Calculated properties

LuScRh₂ (space group Fm3̄m, No. 225) by phonons alone in PBEsol, at 300 K, with spin-orbit coupling => phonon-limited resistivity at 300 K, with spin-orbit coupling 4.01 μΩ cm, mean free path of electrons at 300 K, with spin-orbit coupling 41.6 nm
Pd₃Hg (space group I4/mmm, No. 139) by DFT-r2SCAN => energy of formation -0.17 eV/atom
Rb2PbSb4Te8 (space group P2/m) by r²SCAN+rVV10 => volume 35.9 Å³/atom
Tl₂CdSe₂ (space group Pmc2₁, No. 26) by r²SCAN+rVV10 => net moment 0.00 μB/atom